| Crystal | Space group | Case | Method | Formation energy per atom [eV atom⁻¹] |
|---|---|---|---|---|
| CaPb2Br6 | No. 12 | 2D sheet, 1 layer | rVV10 | -1.49 |